{"compound": "monoclinic HfO2(001)/amorphous SiO2 stack", "system": "O atom (bonded to 1 Si at 1.61 Å and 1 Hf at 2.00 Å with an angle of 130°; 4.9 Å from the defect's centre; 0.8 Å into the amorphous SiO2 from the interface) at an O vacancy with added 2 H (charge +2; 0.1 Å into the monoclinic HfO2 from the interface) in a stack", "method": "PBEsol ΔSCF on HSE06 geometries", "remark": "atoms' shifts narrowly missed their lab check; one small model of the interface", "change in the same atom's O 1s binding energy on introducing the defect [eV]": 0.44, "ΔEB^initial(O 1s) vs. the same atom without the defect [eV]": 0.53, "screening part of the defect-induced O 1s core-level shift (same atom, with vs. without the defect) [eV]": -0.09}
{"compound": "monoclinic HfO2", "system": "Cu-Al pair (Cu_{i}–Al_{Hf}), charge 0, atom: O with 1 Al at 2.04 Å, 1 Cu at 2.10 Å and 2 Hf at 2.11 to 2.23 Å, 2.0 Å from the defect", "method": "r2SCAN ΔSCF", "remark": "such values missed their lab check", "O 1s BE shift referenced to the same crystallographic site in the pristine host [eV]": -0.02, "O 1s core-level shift with respect to the site-averaged pristine bulk value [eV]": -0.26, "initial-state O 1s binding-energy shift with respect to the corresponding site in the pristine crystal [eV]": 0.18, "final-state contribution to the O 1s core-level shift relative to the same site in the perfect crystal [eV]": -0.20}